Computed values

| Crystal | Space group | System | Method | Remark | Result |
|---|---|---|---|---|---|
| Y$_{8}$IrZn$_{2}$ | P$\bar{1}$ | neutral zinc vacancy defect ($\mathrm{Vac_{Zn}}$), 33-atom cell, from the pure elements | r2SCAN+D3(BJ)-ATM | doubtful: it includes the strain energy of another functional's geometry | formation energy 1.55 eV |
| NiRhF$_{6}$ | P312 | - | DFT (PBEsol) | - | electronic DOS in a window of about ±0.2 eV centered on the Fermi energy 0.843 states/eV per atom; electron spin polarization in an energy window around E$_{F}$ -59.76 %; arithmetic mean of the Voigt and Reuss shear moduli 43.21 GPa; Hill-averaged Young's modulus 109.1 GPa; elastic tensor component C$_{11}$ 116.7 GPa; elastic tensor component C$_{12}$ 45.33 GPa |